Calculated properties

With HSE06, we obtain for FeSb2 [I4/mcm] an average DOS within approximately ±0.2 eV of the Fermi level of 0.320 states/eV per atom, a spin polarization near the Fermi level of 33.44 % and a largest on-site spin moment of 3.219 Bohr magnetons.
Calculations on HfTiCN [P4mm] with revTPSS yield an average DOS within approximately ±0.2 eV of the Fermi level of 0.249 states/eV per atom.
With HISS, we obtain for SnCrO2 [P63/mmc] (ε_biax = -0.75% in the (11-20) plane) an average DOS within approximately ±0.2 eV of the Fermi level of 0.078 states/eV per atom, a spin polarization near the Fermi level of 0.82 %, a largest on-site spin moment of 2.651 Bohr magnetons, an energy difference ΔE with respect to the unstrained lattice of 0.873 meV atom⁻¹ and an average in-plane stress (tensile positive) of -2.027 GPa.
Calculations on AlIrNiTi [F-43m] (pressure: 8 GPa) with LDA (VWN) yield an average DOS within approximately ±0.2 eV of the Fermi level of 0.714 states/eV per atom and a Fermi velocity averaged over the Fermi surface of 3.428 10⁵ m/s.
With PBEsol, we obtain for VNi [P21/m] (+1.6% uniaxial strain along [010]) an average DOS within approximately ±0.2 eV of the Fermi level of 1.230 states/eV per atom, a Fermi velocity averaged over the Fermi surface of 2.482 10⁵ m/s, an energy difference ΔE with respect to the unstrained lattice of 2.957 meV atom⁻¹ and a uniaxial stress (+ tensile, − compressive) of 4.985 GPa.
Calculations on In2Ni4Au2BC [I4/mmm] with HSE06 yield an average DOS within approximately ±0.2 eV of the Fermi level of 0.267 states/eV per atom.
Calculations on Mn2Ca2Ge2C [C2/m] with r²SCAN (remark: doubtful: the run may have ended in a false, metastable or unconverged electronic or spin state) yield an average DOS within approximately ±0.2 eV of the Fermi level of 0.469 states/eV per atom, a spin polarization near the Fermi level of -8.38 % and a largest on-site spin moment of 2.363 Bohr magnetons.
Calculations on W3NiB4 [Cm] (+1.8% shear, axes [100] and [010]) with AM05 yield an average DOS within approximately ±0.2 eV of the Fermi level of 0.374 states/eV per atom.
Calculations on YCdGa [P63mc] (at 4 GPa) with WC yield an average DOS within approximately ±0.2 eV of the Fermi level of 0.172 states/eV per atom.
With WC+SOC, we obtain for Mg2PdAg [Fm-3m] an average DOS within approximately ±0.2 eV of the Fermi level of 0.330 states/eV per atom and a Fermi velocity averaged over the Fermi surface of 10.94 10⁵ m/s.
Calculations on Pd3Nb2 [Immm] (uniaxial strain ∥ [010]: +3%, transverse dimensions constant) with r2SCAN+SOC yield an average DOS within approximately ±0.2 eV of the Fermi level of 0.720 states/eV per atom, an energy difference ΔE with respect to the unstrained lattice of 12.68 meV atom⁻¹ and a uniaxial stress (+ tensile, − compressive) of 8.209 GPa.
Calculations on HgTi [P4/nmm] with AM05 (remark: doubtful) yield an average DOS within approximately ±0.2 eV of the Fermi level of 0.810 states/eV per atom and a Fermi velocity averaged over the Fermi surface of 3.440 10⁵ m/s.
With r2SCAN+rVV10, we obtain for Sn2Ni [I4/mcm] an average DOS within approximately ±0.2 eV of the Fermi level of 0.426 states/eV per atom.
Calculations on MgVPd2 [P4/mmm] with PBEsol yield an average DOS within approximately ±0.2 eV of the Fermi level of 0.729 states/eV per atom, an isotropic shear modulus μ (Hill approximation) of 74.76 GPa, a Young's modulus (Voigt–Reuss–Hill average) of 191.9 GPa, a C11 of 275.5 GPa, a C12 of 55.14 GPa and a C13 of 114.9 GPa.
Calculations on L12 GaFe3 [Pm-3m] (+4.5% shear, axes [001] and [110]) with r2SCAN+SOC yield an average DOS within approximately ±0.2 eV of the Fermi level of 0.427 states/eV per atom, a largest on-site spin moment of 2.559 Bohr magnetons and a maximum absolute site-resolved orbital moment m_orb of 0.048 Bohr magnetons. In experiments on unstrained GaFe3 (Fm-3m), the ordered moment is 1.5 μB (for Fe, 298 K, site A).
Calculations on Ti4CuRh3 [P4/mmm] with BLYP yield an average DOS within approximately ±0.2 eV of the Fermi level of 1.103 states/eV per atom.